Calculated properties

Compound & Symmetry & Method & Shear modulus [GPa] & Young's modulus [GPa] & experiment \\
\hline
monoclinic Cr$_2$F$_5$ & C2/c & r²SCAN+U & 33 & 81 & - \\
orthorhombic ReRu$_2$IrSi$_6$ & Pbcn & DFT (r2SCAN) & 119 & 302 & - \\
monoclinic CoSnNb$_2$O$_8$ & C2/m & r²SCAN+U & 83 & 215 & - \\
Sn2GeSi & P63mc & DFT (r2SCAN) & 39 & 96 & - \\
monoclinic Mg$_2$B$_2$O$_5$ & P2$_1$/c & DFT (r2SCAN) & 66 & 168 & Mg2B2O5 (phase not stated): Young's modulus 264.6 GPa (single crystal, whisker, along its axis) \\
orthorhombic Bi$_2$SiO$_5$ & Cmc2$_1$ & DFT (r2SCAN) & 51 & 125 & - \\
monoclinic BaSrMg$_4$BiAs$_3$ & C2/m & DFT (r2SCAN) & 33 & 80 & - \\
Mo2RuAl4B2 & Cmmm & DFT (r2SCAN) & 145 & 353 & - \\
tetragonal V$_3$CuZn & P4/nmm & DFT (r2SCAN) & 46 & 125 & - \\
HeB12 & R-3m & DFT (r2SCAN) & 219 & 488 & - \\
hexagonal MgAu$_2$Ga & P6$_3$/mmc & DFT (r2SCAN) & 41 & 108 & - \\
Y3Au3Bi4 & P3m1 & r²SCAN+rVV10 & 20 & 55 & - \\
rock-salt ZrC & Fm-3m & DFT (r2SCAN) & 172 & 413 & shear modulus 168 GPa (average shear modulus), Young's modulus 400 GPa (298 K) \\
rhombohedral Ba$_3$CaCe$_4$P$_8$ & R$\bar{3}$m & DFT (r2SCAN) & 36 & 90 & - \\
CdHfN2 & P3m1 & DFT (r2SCAN) & 63 & 170 & - \\
monoclinic CdMn$_7$In$_{16}$O$_{32}$ & Cm & r²SCAN+U & 53 & 143 & - \\
rhombohedral MgPTe$_3$ & R$\bar{3}$ & DFT (r2SCAN) & 12 & 29 & - \\
tetragonal Tl$_2$CdSiS$_4$ & I$\bar{4}$2m & r²SCAN+rVV10 & 14 & 38 & - \\
tetragonal In$_2$Si$_2$O$_7$ & P4$_1$2$_1$2 & DFT (r2SCAN) & 74 & 196 & - \\
cubic LiCu$_2$Al & Fm$\bar{3}$m & DFT (r2SCAN) & 49 & 127 & - \\
orthorhombic MgHf$_2$N$_3$ & Immm & DFT (r2SCAN) & 178 & 427 & - \\
tetragonal BiCu$_2$O$_4$ & I4$_1$/a & r²SCAN+U & 49 & 133 & - \\
tetragonal Mg$_2$CdAs$_2$ & I4$_1$/acd & DFT (r2SCAN) & 24 & 63 & - \\
Ti6Ru6AsP5 & P-62m & r²SCAN+rVV10 & 107 & 280 & - \\
Rb2CdGeS4 & Pca21 & r²SCAN+rVV10 & 13 & 33 & - \\
triclinic LaCo$_4$Sn$_3$Sb$_9$ & P1 & r²SCAN+rVV10 & 67 & 163 & - \\
rhombohedral Mg$_2$Al$_7$O & R$\bar{3}$m & DFT (r2SCAN) & 53 & 132 & - \\
AlSb & F-43m & DFT (r2SCAN) & 33 & 82 & shear modulus 33 GPa (polycrystal, 298 K), Young's modulus 79.4 GPa (zincblende, isotropic polycrystal average) \\
rhombohedral Sc$_2$AsS & R$\bar{3}$m & DFT (r2SCAN) & 66 & 161 & - \\
gamma-MoC & P-6m2 & DFT (r2SCAN) & 254 & 618 & - \\
Co2MnGe & Fm-3m & DFT (r2SCAN) & 108 & 277 & - \\
Hf2TiPt2AuZn3 & Cmcm & DFT-PBEsol & 42 & 117 & - \\